First-principles data

Compound & Space group & Case & Method & Remark & Formation energy E$_f$ [eV] \\
\hline
ZnCdO$_2$ & P3m1 & neutral oxygen monovacancy (site 4 of 6), 36-atom cell, from the pure elements & DFT (r2SCAN) & - & 4.3 \\
BiInPt$_5$ & P4/mmm & neutral platinum monovacancy (12-fold site), 28-atom cell, from the pure elements & hybrid DFT (HSE06) & doubtful: it includes the strain energy of another functional's geometry & 1.0 \\
ZrTi4S10 & P-3m1 & neutral S-on-Ti antisite (site 2 of 2), 45-atom cell, from the pure elements & r2SCAN+D3(BJ)-ATM & - & 5.8 \\
InPd$_{14}$Sb & P4/mmm & neutral antimony antisite on the palladium site (site 2 of 5), 32-atom cell, from the pure elements & DFT (r2SCAN) & - & -1.5 \\
Cd4ZnS4Te & Cm & neutral Cd vacancy (site 1 of 4), 30-atom cell, from the pure elements & DFT (LDA) & doubtful: it includes the strain energy of another functional's geometry & 2.9 \\
AlBa$_2$SiP & P$\bar{1}$ & neutral barium monovacancy (14-fold site), 30-atom cell, from the pure elements & hybrid DFT (HSE06) & doubtful: it includes the strain energy of another functional's geometry & 4.4 \\
Ba$_6$Na$_{16}$N & Im$\bar{3}$m & neutral barium monovacancy, 46-atom cell, from the pure elements & DFT (r2SCAN) & - & 0.6 \\
PtAgBi2O6 & R3 & neutral H interstitial, 30-atom cell, from the pure elements & BLYP & doubtful: it includes the strain energy of another functional's geometry & -0.9 \\
ZrHfSe$_3$Te & P$\bar{3}$m1 & neutral hafnium monovacancy, 36-atom cell, from the pure elements & OFR2 & doubtful: it includes the strain energy of another functional's geometry & 7.4 \\
Sc$_4$PAsBi$_2$ & P2/m & neutral scandium monovacancy (next to 1 As, 3 Bi and 2 P), 32-atom cell, from the pure elements & DFT (PBEsol) & - & 3.3 \\
CsBi2Br7 & P-1 & neutral Br vacancy (site 4 of 7), 40-atom cell, from the pure elements & DFT (r2SCAN) & - & 2.6 \\
In$_3$Sc$_4$N$_7$ & Imm2 & neutral hydrogen interstitial, 28-atom cell, from the pure elements & DFT (r2SCAN) & - & 1.7 \\
Nb$_2$TaP$_3$ & Cm & neutral phosphorus interstitial, 48-atom cell, from the pure elements & DFT (r2SCAN) & - & 3.4 \\
PtSnTi$_2$S$_8$ & P3m1 & neutral tin antisite on the sulfur site (site 5 of 8), 36-atom cell, from the pure elements & rev-vdW-DF2 & - & 1.2 \\
WU$_2$ & I4/mmm & neutral uranium monovacancy, 27-atom cell, W-rich & hybrid DFT (HSE06) & doubtful: it includes the strain energy of another functional's geometry & 2.6 \\
Zn$_3$Hg$_3$Se$_2$Te$_4$ & Pmm2 & neutral zinc antisite on the mercury site (site 2 of 3), 24-atom cell, from the pure elements & hybrid DFT (HSE06) & - & -0.8 \\
AuPt$_2$Ba$_6$ & P$\bar{3}$1m & neutral barium monovacancy, 27-atom cell, from the pure elements & PET-OMat-S (machine-learned potential) & - & 1.8 \\
ZnNi$_9$Fe$_2$ & P4/mmm & neutral nickel monovacancy (site 1 of 4), 48-atom cell, from the pure elements & DFT (PBEsol) & - & 1.4 \\
MnPd8 & I4/mmm & neutral Pd vacancy (next to 2 Mn and 10 Pd), 27-atom cell, Mn-rich & DFT (r2SCAN) & doubtful: it includes the strain energy of another functional's geometry & 1.0 \\
Al$_2$Fe$_3$Si & P6$_3$/mmc & neutral iron monovacancy, 36-atom cell, from the pure elements & hybrid DFT (HSE06) & doubtful: it includes the strain energy of another functional's geometry & 1.3 \\
Ge$_{11}$Si & R3 & neutral germanium monovacancy (site 6 of 7), 48-atom cell, Si-rich & LAK & doubtful: it includes the strain energy of another functional's geometry & 2.8 \\
RhMgSr$_2$O$_6$ & I4/m & neutral oxygen monovacancy (6-fold site), 30-atom cell, from the pure elements & DFT (PBEsol) & not the ground state & 1.7 \\
AlGaMg$_6$ & P4/mmm & neutral aluminum monovacancy, 64-atom cell, from the pure elements & DFT (LDA) & doubtful: it includes the strain energy of another functional's geometry & 1.0 \\
Hf2Ti3Al2C3 & R3m & neutral Ti vacancy (site 1 of 3), 40-atom cell, from the pure elements & r2SCAN+SOC & doubtful: it includes the strain energy of another functional's geometry & 6.1 \\
Ti$_8$N$_3$O & C2/m & neutral nitrogen interstitial, 36-atom cell, from the pure elements & DFT (r2SCAN) & - & -3.5 \\
Al$_2$Ta$_5$TiC$_4$ & P$\bar{3}$m1 & neutral aluminum monovacancy, 48-atom cell, from the pure elements & hybrid DFT (HSE06) & doubtful: it includes the strain energy of another functional's geometry & 3.7 \\
KGeO6I & P312 & neutral O vacancy, 27-atom cell, from the pure elements & DFT (PBEsol) & - & 1.5 \\
TiHfGe$_2$O$_8$ & Imm2 & neutral oxygen monovacancy (site 2 of 4), 24-atom cell, from the pure elements & DFT (r2SCAN) & - & 4.6 \\
InGa6AlN8 & P3m1 & neutral N vacancy (site 3 of 8), 48-atom cell, from the pure elements & DFT (PBEsol) & - & 3.6 \\
WMo14Al & P4/mmm & neutral O interstitial, 32-atom cell, from the pure elements & DFT (PBEsol) & - & -1.7 \\
Hf3PtS8 & - & neutral Pt-on-Hf antisite (site 1 of 2) in a sheet, 36-atom cell, from the pure elements & MACE-MPA-0 (machine-learned potential) & - & 4.1 \\
Ga$_2$In$_2$PSb$_3$ & P3m1 & neutral phosphorus antisite on the indium site (next to 4 Sb), 32-atom cell, from the pure elements & DFT (PBEsol) & - & 1.3 \\